HfSe2Br2 (space group C2/m) by rVV10 → electron effective mass 0.46 m_e
Cs2LaAgI6 (space group P-3m1) by r²SCAN+D4 → electron effective mass 0.83 m_e